According to HSE06 + spin-orbit coupling, mobile holes (h⁺) in potassium pentavanadate (K$_{3}$V$_{5}$O$_{14}$) (P31m, no. 157) has an absolute Seebeck coefficient S(T = 300 K) at doping level N = 1e+18 cm⁻³ of 764 μV/K, an absolute Seebeck coefficient S(T = 300 K) at doping level N = 1e+19 cm⁻³ of 566 μV/K, an absolute Seebeck coefficient S(T = 300 K) at doping level N = 1e+20 cm⁻³ of 366 μV/K and an absolute Seebeck coefficient S(T = 300 K) at doping level N = 1e+21 cm⁻³ of 163 μV/K. At the r2SCAN + spin-orbit coupling level, mobile electrons in strontium metagermanate (SrGeO$_{3}$) (P$\bar{1}$, no. 2) shows an absolute Seebeck coefficient S(T = 300 K) at doping level N = 1e+18 cm⁻³ of -385 μV/K, an absolute Seebeck coefficient S(T = 300 K) at doping level N = 1e+19 cm⁻³ of -196 μV/K and an absolute Seebeck coefficient S(T = 300 K) at doping level N = 1e+20 cm⁻³ of -60 μV/K. According to r2SCAN + spin-orbit coupling, mobile electrons in Ba$_{4}$Bi$_{2}$O (I4mm, no. 107) (remark: The undoped crystal's own electrons and holes change the coefficient by 10 μV/K or more up to 10¹⁸ per cm³ at 600 K and up to 10¹⁹ at 900 K, and the second set's often at heavier doping and lower temperature too. Those values hang on the gap, and on giving electrons and holes the same relaxation time. r2SCAN usually makes a gap too narrow. HSE06 gives these bands a gap of 0.49 eV) has an absolute Seebeck coefficient S(T = 300 K) at doping level N = 1e+18 cm⁻³ of -311 μV/K, an absolute Seebeck coefficient S(T = 300 K) at doping level N = 1e+19 cm⁻³ of -138 μV/K, an absolute Seebeck coefficient S(T = 300 K) at doping level N = 1e+20 cm⁻³ of -45 μV/K and an absolute Seebeck coefficient S(T = 300 K) at doping level N = 1e+21 cm⁻³ of -34 μV/K. According to r2SCAN + spin-orbit coupling, mobile holes (h⁺) in YTiO$_{3}$F (C2/m, no. 12) has an absolute Seebeck coefficient S(T = 300 K) at doping level N = 1e+18 cm⁻³ of 767 μV/K, an absolute Seebeck coefficient S(T = 300 K) at doping level N = 1e+19 cm⁻³ of 569 μV/K, an absolute Seebeck coefficient S(T = 300 K) at doping level N = 1e+20 cm⁻³ of 371 μV/K and an absolute Seebeck coefficient S(T = 300 K) at doping level N = 1e+21 cm⁻³ of 177 μV/K. At the HSE06 + spin-orbit coupling level, mobile holes (h⁺) in Cu$_{3}$TaTe$_{2}$Se$_{2}$ (Cmm2, no. 35) shows an absolute Seebeck coefficient S(T = 300 K) at doping level N = 1e+18 cm⁻³ of 391 μV/K, an absolute Seebeck coefficient S(T = 300 K) at doping level N = 1e+19 cm⁻³ of 201 μV/K, an absolute Seebeck coefficient S(T = 300 K) at doping level N = 1e+20 cm⁻³ of 65 μV/K and an absolute Seebeck coefficient S(T = 300 K) at doping level N = 1e+21 cm⁻³ of 40 μV/K. At the r2SCAN + spin-orbit coupling level, mobile electrons in Sc$_{2}$OSe$_{2}$ (C2/m, no. 12) shows an absolute Seebeck coefficient S(T = 300 K) at doping level N = 1e+18 cm⁻³ of -552 μV/K, an absolute Seebeck coefficient S(T = 300 K) at doping level N = 1e+19 cm⁻³ of -355 μV/K, an absolute Seebeck coefficient S(T = 300 K) at doping level N = 1e+20 cm⁻³ of -167 μV/K and an absolute Seebeck coefficient S(T = 300 K) at doping level N = 1e+21 cm⁻³ of -46 μV/K. At the HSE06 + spin-orbit coupling level, mobile holes (h⁺) in Nb$_{2}$PdS$_{6}$ (C2/m, no. 12) shows an absolute Seebeck coefficient S(T = 300 K) at doping level N = 1e+18 cm⁻³ of -20 μV/K, an absolute Seebeck coefficient S(T = 300 K) at doping level N = 1e+19 cm⁻³ of 8 μV/K, an absolute Seebeck coefficient S(T = 300 K) at doping level N = 1e+20 cm⁻³ of 91 μV/K and an absolute Seebeck coefficient S(T = 300 K) at doping level N = 1e+21 cm⁻³ of 13 μV/K. At the HSE06 + spin-orbit coupling level, mobile electrons in CaSc$_{2}$TiO$_{6}$ (R3, no. 146) (remark: The electrons are so heavy that they may hop rather than move in bands, which the calculation assumes) shows an absolute Seebeck coefficient S(T = 300 K) at doping level N = 1e+18 cm⁻³ of -845 μV/K, an absolute Seebeck coefficient S(T = 300 K) at doping level N = 1e+19 cm⁻³ of -647 μV/K, an absolute Seebeck coefficient S(T = 300 K) at doping level N = 1e+20 cm⁻³ of -448 μV/K and an absolute Seebeck coefficient S(T = 300 K) at doping level N = 1e+21 cm⁻³ of -252 μV/K. At the r2SCAN + spin-orbit coupling level, holes in SnO (Pca21) shows an absolute Seebeck coefficient S(T = 300 K) at doping level N = 1e+18 cm⁻³ of 542 μV/K, an absolute Seebeck coefficient S(T = 300 K) at doping level N = 1e+19 cm⁻³ of 346 μV/K, an absolute Seebeck coefficient S(T = 300 K) at doping level N = 1e+20 cm⁻³ of 164 μV/K and an absolute Seebeck coefficient S(T = 300 K) at doping level N = 1e+21 cm⁻³ of 42 μV/K. According to HSE06 + spin-orbit coupling, mobile electrons in Y$_{4}$SnTe$_{4}$ (C2/m, no. 12) has an absolute Seebeck coefficient S(T = 300 K) at doping level N = 1e+18 cm⁻³ of -38 μV/K, an absolute Seebeck coefficient S(T = 300 K) at doping level N = 1e+19 cm⁻³ of -39 μV/K, an absolute Seebeck coefficient S(T = 300 K) at doping level N = 1e+20 cm⁻³ of -43 μV/K and an absolute Seebeck coefficient S(T = 300 K) at doping level N = 1e+21 cm⁻³ of -23 μV/K. At the HSE06 + spin-orbit coupling level, mobile electrons in NaAlGe (P4/nmm, no. 129) shows an absolute Seebeck coefficient S(T = 300 K) at doping level N = 1e+18 cm⁻³ of 31 μV/K, an absolute Seebeck coefficient S(T = 300 K) at doping level N = 1e+19 cm⁻³ of 30 μV/K, an absolute Seebeck coefficient S(T = 300 K) at doping level N = 1e+20 cm⁻³ of 19 μV/K and an absolute Seebeck coefficient S(T = 300 K) at doping level N = 1e+21 cm⁻³ of -27 μV/K. At the r2SCAN + spin-orbit coupling level, mobile electrons in alpha-BaZn$_{2}$As$_{2}$ (Pnma, no. 62) (remark: The undoped crystal's own electrons and holes change the coefficient by 10 μV/K or more up to 10¹⁸ per cm³ at 600 K and up to 10¹⁹ at 900 K, and the second set's often at heavier doping and lower temperature too. Those values hang on the gap, and on giving electrons and holes the same relaxation time. r2SCAN usually makes a gap too narrow. HSE06 gives these bands a gap of 0.72 eV) shows an absolute Seebeck coefficient S(T = 300 K) at doping level N = 1e+18 cm⁻³ of -398 μV/K, an absolute Seebeck coefficient S(T = 300 K) at doping level N = 1e+19 cm⁻³ of -208 μV/K and an absolute Seebeck coefficient S(T = 300 K) at doping level N = 1e+20 cm⁻³ of -67 μV/K. According to HSE06 + spin-orbit coupling, mobile electrons in FeSi-type RhSn has an absolute Seebeck coefficient S(T = 300 K) at doping level N = 1e+18 cm⁻³ of 33 μV/K, an absolute Seebeck coefficient S(T = 300 K) at doping level N = 1e+19 cm⁻³ of 32 μV/K, an absolute Seebeck coefficient S(T = 300 K) at doping level N = 1e+20 cm⁻³ of 32 μV/K and an absolute Seebeck coefficient S(T = 300 K) at doping level N = 1e+21 cm⁻³ of -18 μV/K. At the HSE06 + spin-orbit coupling level, electrons in Bi2Sb2Te3Se3 (R3m) shows an absolute Seebeck coefficient S(T = 300 K) at doping level N = 1e+18 cm⁻³ of -95 μV/K, an absolute Seebeck coefficient S(T = 300 K) at doping level N = 1e+19 cm⁻³ of -113 μV/K and an absolute Seebeck coefficient S(T = 300 K) at doping level N = 1e+20 cm⁻³ of -40 μV/K. At the HSE06 + spin-orbit coupling level, mobile electrons in ThZr$_{2}$F$_{12}$ (C2/m, no. 12) shows an absolute Seebeck coefficient S(T = 300 K) at doping level N = 1e+18 cm⁻³ of -632 μV/K, an absolute Seebeck coefficient S(T = 300 K) at doping level N = 1e+19 cm⁻³ of -434 μV/K, an absolute Seebeck coefficient S(T = 300 K) at doping level N = 1e+20 cm⁻³ of -240 μV/K and an absolute Seebeck coefficient S(T = 300 K) at doping level N = 1e+21 cm⁻³ of -67 μV/K. According to r2SCAN + spin-orbit coupling, mobile electrons in titanium niobate (TiNb$_{2}$O$_{7}$) (Cm, no. 8) has an absolute Seebeck coefficient S(T = 300 K) at doping level N = 1e+18 cm⁻³ of -542 μV/K, an absolute Seebeck coefficient S(T = 300 K) at doping level N = 1e+19 cm⁻³ of -345 μV/K, an absolute Seebeck coefficient S(T = 300 K) at doping level N = 1e+20 cm⁻³ of -160 μV/K and an absolute Seebeck coefficient S(T = 300 K) at doping level N = 1e+21 cm⁻³ of -12 μV/K. According to r2SCAN + spin-orbit coupling, mobile holes (h⁺) in boron nitride (BN) (P$\bar{6}$m2, no. 187) has an absolute Seebeck coefficient S(T = 300 K) at doping level N = 1e+18 cm⁻³ of 722 μV/K, an absolute Seebeck coefficient S(T = 300 K) at doping level N = 1e+19 cm⁻³ of 523 μV/K, an absolute Seebeck coefficient S(T = 300 K) at doping level N = 1e+20 cm⁻³ of 324 μV/K and an absolute Seebeck coefficient S(T = 300 K) at doping level N = 1e+21 cm⁻³ of 122 μV/K. According to r2SCAN + spin-orbit coupling, mobile holes (h⁺) in BaCuSi$_{2}$P$_{3}$ (P2$_{1}$/m, no. 11) (remark: The undoped crystal's own electrons and holes change the coefficient by 10 μV/K or more up to 10¹⁸ per cm³ at 900 K, and the second set's often at heavier doping and lower temperature too. Those values hang on the gap, and on giving electrons and holes the same relaxation time. r2SCAN usually makes a gap too narrow. HSE06 gives these bands a gap of 1.13 eV) has an absolute Seebeck coefficient S(T = 300 K) at doping level N = 1e+18 cm⁻³ of 458 μV/K, an absolute Seebeck coefficient S(T = 300 K) at doping level N = 1e+19 cm⁻³ of 264 μV/K, an absolute Seebeck coefficient S(T = 300 K) at doping level N = 1e+20 cm⁻³ of 102 μV/K and an absolute Seebeck coefficient S(T = 300 K) at doping level N = 1e+21 cm⁻³ of 27 μV/K. According to HSE06 + spin-orbit coupling, mobile electrons in Ag$_{2}$HgSiS$_{4}$ (Pmn2$_{1}$, no. 31) has an absolute Seebeck coefficient S(T = 300 K) at doping level N = 1e+18 cm⁻³ of -302 μV/K, an absolute Seebeck coefficient S(T = 300 K) at doping level N = 1e+19 cm⁻³ of -128 μV/K and an absolute Seebeck coefficient S(T = 300 K) at doping level N = 1e+20 cm⁻³ of -35 μV/K. According to HSE06 + spin-orbit coupling, mobile holes (h⁺) in gallium sesquisulfide (Ga$_{2}$S$_{3}$) (Imm2, no. 44) has an absolute Seebeck coefficient S(T = 300 K) at doping level N = 1e+18 cm⁻³ of 573 μV/K, an absolute Seebeck coefficient S(T = 300 K) at doping level N = 1e+19 cm⁻³ of 376 μV/K, an absolute Seebeck coefficient S(T = 300 K) at doping level N = 1e+20 cm⁻³ of 191 μV/K and an absolute Seebeck coefficient S(T = 300 K) at doping level N = 1e+21 cm⁻³ of 62 μV/K. At the r2SCAN + spin-orbit coupling level, holes in CuGa3As2Se2 (P-4m2) (remark: The undoped crystal's own electrons and holes change the coefficient by 10 μV/K or more up to 10¹⁹ per cm³ at 600 K and up to 10²⁰ at 900 K, and the second set's often at heavier doping and lower temperature too. Those values, of which some even have their sign reversed, hang on the gap, and on giving electrons and holes the same relaxation time. r2SCAN usually makes a gap too narrow. HSE06 gives these bands a gap of 0.91 eV) shows an absolute Seebeck coefficient S(T = 300 K) at doping level N = 1e+18 cm⁻³ of 506 μV/K, an absolute Seebeck coefficient S(T = 300 K) at doping level N = 1e+19 cm⁻³ of 319 μV/K, an absolute Seebeck coefficient S(T = 300 K) at doping level N = 1e+20 cm⁻³ of 157 μV/K and an absolute Seebeck coefficient S(T = 300 K) at doping level N = 1e+21 cm⁻³ of 59 μV/K. At the HSE06 + spin-orbit coupling level, mobile holes (h⁺) in tellurium(IV) oxide (TeO$_{2}$) (P$\bar{1}$, no. 2) shows an absolute Seebeck coefficient S(T = 300 K) at doping level N = 1e+18 cm⁻³ of 706 μV/K, an absolute Seebeck coefficient S(T = 300 K) at doping level N = 1e+19 cm⁻³ of 507 μV/K, an absolute Seebeck coefficient S(T = 300 K) at doping level N = 1e+20 cm⁻³ of 309 μV/K and an absolute Seebeck coefficient S(T = 300 K) at doping level N = 1e+21 cm⁻³ of 119 μV/K. At the r2SCAN + spin-orbit coupling level, electrons in K2PtCl4 (P4/mmm) shows an absolute Seebeck coefficient S(T = 300 K) at doping level N = 1e+18 cm⁻³ of -538 μV/K, an absolute Seebeck coefficient S(T = 300 K) at doping level N = 1e+19 cm⁻³ of -342 μV/K, an absolute Seebeck coefficient S(T = 300 K) at doping level N = 1e+20 cm⁻³ of -161 μV/K and an absolute Seebeck coefficient S(T = 300 K) at doping level N = 1e+21 cm⁻³ of -48 μV/K. At the HSE06 + spin-orbit coupling level, electrons in NbIrSi (Pnma) shows an absolute Seebeck coefficient S(T = 300 K) at doping level N = 1e+18 cm⁻³ of -1 μV/K, an absolute Seebeck coefficient S(T = 300 K) at doping level N = 1e+19 cm⁻³ of -1 μV/K, an absolute Seebeck coefficient S(T = 300 K) at doping level N = 1e+20 cm⁻³ of -2 μV/K and an absolute Seebeck coefficient S(T = 300 K) at doping level N = 1e+21 cm⁻³ of -7 μV/K. According to r2SCAN + spin-orbit coupling, mobile holes (h⁺) in Sr$_{2}$SnSbP (P2$_{1}$/m, no. 11) (remark: The undoped crystal's own electrons and holes change the coefficient by 10 μV/K or more up to 10¹⁸ per cm³ at 600 K and up to 10¹⁹ at 900 K, and the second set's often at heavier doping and lower temperature too. Those values, of which some even have their sign reversed, hang on the gap, and on giving electrons and holes the same relaxation time. r2SCAN usually makes a gap too narrow. HSE06 gives these bands a gap of 0.83 eV) has an absolute Seebeck coefficient S(T = 300 K) at doping level N = 1e+18 cm⁻³ of 608 μV/K, an absolute Seebeck coefficient S(T = 300 K) at doping level N = 1e+19 cm⁻³ of 410 μV/K, an absolute Seebeck coefficient S(T = 300 K) at doping level N = 1e+20 cm⁻³ of 213 μV/K and an absolute Seebeck coefficient S(T = 300 K) at doping level N = 1e+21 cm⁻³ of 38 μV/K. According to r2SCAN + spin-orbit coupling, mobile electrons in Ag$_{2}$CdSiTe$_{3}$Se (Cm, no. 8) (remark: The undoped crystal's own electrons and holes change the coefficient by 10 μV/K or more up to 10¹⁸ per cm³ at 900 K, and the second set's often at heavier doping and lower temperature too. Those values hang on the gap, and on giving electrons and holes the same relaxation time. r2SCAN usually makes a gap too narrow. HSE06 gives these bands a gap of 1.01 eV) has an absolute Seebeck coefficient S(T = 300 K) at doping level N = 1e+18 cm⁻³ of -216 μV/K, an absolute Seebeck coefficient S(T = 300 K) at doping level N = 1e+19 cm⁻³ of -77 μV/K and an absolute Seebeck coefficient S(T = 300 K) at doping level N = 1e+20 cm⁻³ of -45 μV/K. At the r2SCAN + spin-orbit coupling level, holes in Ca4SeS3 (P4/mmm) shows an absolute Seebeck coefficient S(T = 300 K) at doping level N = 1e+18 cm⁻³ of 475 μV/K, an absolute Seebeck coefficient S(T = 300 K) at doping level N = 1e+19 cm⁻³ of 284 μV/K, an absolute Seebeck coefficient S(T = 300 K) at doping level N = 1e+20 cm⁻³ of 130 μV/K and an absolute Seebeck coefficient S(T = 300 K) at doping level N = 1e+21 cm⁻³ of 42 μV/K. According to HSE06 + spin-orbit coupling, mobile electrons in Ba$_{3}$Sr$_{2}$CaTe$_{6}$ (C2/m, no. 12) has an absolute Seebeck coefficient S(T = 300 K) at doping level N = 1e+18 cm⁻³ of -481 μV/K, an absolute Seebeck coefficient S(T = 300 K) at doping level N = 1e+19 cm⁻³ of -286 μV/K, an absolute Seebeck coefficient S(T = 300 K) at doping level N = 1e+20 cm⁻³ of -115 μV/K and an absolute Seebeck coefficient S(T = 300 K) at doping level N = 1e+21 cm⁻³ of -28 μV/K. At the HSE06 + spin-orbit coupling level, mobile electrons in Zn$_{3}$In$_{2}$S$_{6}$ (P3m1, no. 156) shows an absolute Seebeck coefficient S(T = 300 K) at doping level N = 1e+18 cm⁻³ of -297 μV/K, an absolute Seebeck coefficient S(T = 300 K) at doping level N = 1e+19 cm⁻³ of -125 μV/K and an absolute Seebeck coefficient S(T = 300 K) at doping level N = 1e+20 cm⁻³ of -31 μV/K. According to HSE06 + spin-orbit coupling, mobile holes (h⁺) in C$_{2}$H$_{18}$N$_{8}$O$_{8}$P$_{2}$ (P$\bar{1}$, no. 2) has an absolute Seebeck coefficient S(T = 300 K) at doping level N = 1e+18 cm⁻³ of 662 μV/K, an absolute Seebeck coefficient S(T = 300 K) at doping level N = 1e+19 cm⁻³ of 464 μV/K, an absolute Seebeck coefficient S(T = 300 K) at doping level N = 1e+20 cm⁻³ of 266 μV/K and an absolute Seebeck coefficient S(T = 300 K) at doping level N = 1e+21 cm⁻³ of 82 μV/K. According to HSE06 + spin-orbit coupling, mobile electrons in ordered Mg$_{0.75}$Zn$_{0.25}$O (Pm$\bar{3}$m, no. 221) has an absolute Seebeck coefficient S(T = 300 K) at doping level N = 1e+18 cm⁻³ of -340 μV/K, an absolute Seebeck coefficient S(T = 300 K) at doping level N = 1e+19 cm⁻³ of -157 μV/K and an absolute Seebeck coefficient S(T = 300 K) at doping level N = 1e+20 cm⁻³ of -43 μV/K. According to r2SCAN + spin-orbit coupling, mobile electrons in barium bromate (Ba(BrO$_{3}$)$_{2}$) (C2/c, no. 15) has an absolute Seebeck coefficient S(T = 300 K) at doping level N = 1e+18 cm⁻³ of -661 μV/K, an absolute Seebeck coefficient S(T = 300 K) at doping level N = 1e+19 cm⁻³ of -463 μV/K, an absolute Seebeck coefficient S(T = 300 K) at doping level N = 1e+20 cm⁻³ of -265 μV/K and an absolute Seebeck coefficient S(T = 300 K) at doping level N = 1e+21 cm⁻³ of -79 μV/K.